Calculated properties

1. gaseous SbFCl2, name: dichlorofluoroantimony: CCSD(T)//ωB97X-D3(BJ) (remark: not checked against measurements) IE_v 11.01 eV, first adiabatic ionization energy 10.70 eV, vertical electron affinity EA_v 0.32 eV, AEA 1.66 eV, vertical photodetachment energy of the anion 3.48 eV
2. gaseous TiCl3(acac), name: (acetylacetonato)trichlorotitanium: r2SCAN-D4//ωB97X-D3(BJ) (remark: not checked against measurements) IE_v 9.16 eV, first adiabatic ionization energy 8.93 eV, vertical electron affinity EA_v 1.69 eV, AEA 1.92 eV, vertical photodetachment energy of the anion 2.30 eV
3. gaseous Pd(acac), name: (acetylacetonato)palladium: r2SCAN-D4//ωB97X-D3(BJ) (remark: not checked against measurements) IE_v 7.53 eV, first adiabatic ionization energy 7.23 eV, vertical electron affinity EA_v 0.48 eV, AEA 0.61 eV, vertical photodetachment energy of the anion 1.25 eV
4. gaseous AsF2, name: arsenic difluoride: B2GP-PLYP-D3(BJ)//ωB97X-D3(BJ) (remark: not checked against measurements) IE_v 9.21 eV, first adiabatic ionization energy 9.06 eV, vertical electron affinity EA_v 0.86 eV, AEA 1.08 eV, vertical photodetachment energy of the anion 1.24 eV
5. gaseous SnCl(OH)2, name: chlorodihydroxotin: CCSD(T)//ωB97X-D3(BJ) (remark: not checked against measurements) IE_v 9.18 eV, first adiabatic ionization energy 8.25 eV, vertical electron affinity EA_v 2.67 eV, AEA 3.50 eV, vertical photodetachment energy of the anion 4.19 eV
6. gaseous LuI3, name: lutetium triiodide: CCSD(T)//ωB97X-D3(BJ) (remark: not checked against measurements) IE_v 9.61 eV, first adiabatic ionization energy 9.22 eV, AEA 1.76 eV
7. gaseous ZrCpCl3, name: trichloro(cyclopentadienyl)zirconium: PBE0-D3(BJ)//ωB97X-D3(BJ) (remark: not checked against measurements) IE_v 9.60 eV, first adiabatic ionization energy 9.20 eV, vertical electron affinity EA_v 0.61 eV, AEA 1.10 eV, vertical photodetachment energy of the anion 1.51 eV
8. gaseous TaOCl, name: chlorooxotantalum: ωB97M-V//ωB97X-D3(BJ) (remark: not checked against measurements; a ground state's spin is unsure; spin-contaminated; lacks the spin-orbit correction) IE_v 8.07 eV, first adiabatic ionization energy 7.93 eV, vertical electron affinity EA_v 1.59 eV, AEA 1.77 eV
9. gaseous BiI2, name: bismuth diiodide: CCSD(T)//ωB97X-D3(BJ) (remark: not checked against measurements) IE_v 7.57 eV, first adiabatic ionization energy 7.68 eV, AEA 2.59 eV
10. gaseous SnF4(NCMe), name: (acetonitrile)tetrafluorotin: B2GP-PLYP-D3(BJ)//ωB97X-D3(BJ) (remark: not checked against measurements; an electronic state is unsure) IE_v 13.77 eV
11. gaseous AsO(OH)2, name: dihydroxooxoarsenic: ωB97M-V//ωB97X-D3(BJ) (remark: not checked against measurements; spin-contaminated) IE_v 10.40 eV
12. gaseous GeMe3, name: trimethylgermanium: B2GP-PLYP-D3(BJ)//ωB97X-D3(BJ) (remark: not checked against measurements) IE_v 7.25 eV, first adiabatic ionization energy 6.25 eV, vertical electron affinity EA_v 0.47 eV, AEA 1.16 eV, vertical photodetachment energy of the anion 1.69 eV
13. gaseous In(dmp), name: (3-dimethylaminopropyl)indium: r2SCAN-D4//ωB97X-D3(BJ) (remark: not checked against measurements) IE_v 6.35 eV, first adiabatic ionization energy 6.15 eV
14. gaseous WCl2(OH), name: dichloro(hydroxo)tungsten: ωB97M-V//ωB97X-D3(BJ) (remark: not checked against measurements) IE_v 8.31 eV, vertical electron affinity EA_v 1.16 eV
15. gaseous IrHCl3, name: trichlorohydridoiridium: B2GP-PLYP-D3(BJ)//ωB97X-D3(BJ) (remark: not checked against measurements) IE_v 9.32 eV, first adiabatic ionization energy 8.98 eV, vertical electron affinity EA_v 3.06 eV, AEA 3.41 eV, vertical photodetachment energy of the anion 3.65 eV
16. gaseous BrF5, name: bromine pentafluoride: B2GP-PLYP-D3(BJ)//ωB97X-D3(BJ) (remark: not checked against measurements) IE_v 13.65 eV, first adiabatic ionization energy 13.08 eV, vertical electron affinity EA_v 1.41 eV, AEA 3.72 eV
17. gaseous PH2(SH), name: (sulfanyl)phosphine: PBE0-D3(BJ)//ωB97X-D3(BJ) (remark: not checked against measurements) IE_v 9.80 eV, first adiabatic ionization energy 8.93 eV, AEA 0.11 eV, vertical photodetachment energy of the anion 1.54 eV
18. gaseous PtS2, name: platinum disulfide: ωB97M-V//ωB97X-D3(BJ) (remark: not checked against measurements; spin-contaminated) IE_v 9.65 eV, vertical electron affinity EA_v 3.14 eV, AEA 3.17 eV, vertical photodetachment energy of the anion 3.28 eV
19. gaseous TiMeCl, name: chloro(methyl)titanium: B2GP-PLYP-D3(BJ)//ωB97X-D3(BJ) (remark: not checked against measurements) IE_v 7.63 eV, first adiabatic ionization energy 7.36 eV
20. gaseous BMe2(OAc), name: (acetato)dimethylborane: r2SCAN-D4//ωB97X-D3(BJ) (remark: not checked against measurements) IE_v 10.25 eV, first adiabatic ionization energy 9.17 eV
21. gaseous InMe(SiMe3), name: methyl(trimethylsilyl)indium: PBE0-D3(BJ)//ωB97X-D3(BJ) (remark: not checked against measurements) IE_v 6.22 eV, first adiabatic ionization energy 5.35 eV, vertical electron affinity EA_v 0.64 eV, AEA 1.21 eV, vertical photodetachment energy of the anion 1.56 eV
22. gaseous PtBr2, name: platinum dibromide: ωB97M-V//ωB97X-D3(BJ) (remark: not checked against measurements) IE_v 10.10 eV, vertical electron affinity EA_v 3.53 eV, AEA 3.68 eV, vertical photodetachment energy of the anion 3.80 eV
23. gaseous AlHCl, name: chlorohydridoaluminium: ωB97M-V//ωB97X-D3(BJ) (remark: not checked against measurements) IE_v 8.18 eV, vertical electron affinity EA_v 1.20 eV, AEA 1.65 eV, vertical photodetachment energy of the anion 1.97 eV
24. gaseous CoF(OH), name: fluoro(hydroxo)cobalt: PBE0-D3(BJ)//ωB97X-D3(BJ) (remark: not checked against measurements; not a one-electron transition, so may not be a spectrum's first strong band) IE_v 10.23 eV
25. gaseous LaCl2(SMe), name: dichloro(methanethiolato)lanthanum: CCSD(T)//ωB97X-D3(BJ) (remark: not checked against measurements) IE_v 9.27 eV, AIE (cation rearranges) 8.35 eV, vertical electron affinity EA_v 1.24 eV, AEA 1.37 eV, vertical photodetachment energy of the anion 1.43 eV
26. gaseous C4F10, name: decafluorobutane: r2SCAN-D4//ωB97X-D3(BJ) (remark: this method's mean absolute error is over its lab check's limit) IE_v 11.99 eV
27. gaseous LaI2, name: lanthanum diiodide: r2SCAN-D4//ωB97X-D3(BJ) IE_v 5.89 eV
28. gaseous SOBr2, name: thionyl bromide: B2GP-PLYP-D3(BJ)//ωB97X-D3(BJ) (remark: not checked against measurements) IE_v 10.65 eV, first adiabatic ionization energy 10.28 eV, vertical electron affinity EA_v 1.11 eV, AEA 2.71 eV, vertical photodetachment energy of the anion 4.29 eV
29. gaseous WF5(NCO), name: pentafluoro(isocyanato)tungsten: ωB97M-V//ωB97X-D3(BJ) (remark: not checked against measurements) IE_v 12.33 eV, first adiabatic ionization energy 11.25 eV, vertical electron affinity EA_v 3.00 eV, AEA 3.45 eV, vertical photodetachment energy of the anion 4.01 eV
30. gaseous Zn(CH2Ph)Cl, name: (benzyl)chlorozinc: ωB97M-V//ωB97X-D3(BJ) IE_v 8.48 eV
31. gaseous AlCl2(OiPr), name: dichloro(isopropoxo)aluminium: r2SCAN-D4//ωB97X-D3(BJ) (remark: not checked against measurements) IE_v 9.99 eV, first adiabatic ionization energy 9.49 eV, AEA 1.06 eV, vertical photodetachment energy of the anion 2.44 eV
32. gaseous Si(vinyl)Cl2, name: dichloro(vinyl)silicon: PBE0-D3(BJ)//ωB97X-D3(BJ) (remark: not checked against measurements) IE_v 8.30 eV, first adiabatic ionization energy 7.17 eV, vertical electron affinity EA_v 1.35 eV, AEA 2.16 eV, vertical photodetachment energy of the anion 3.00 eV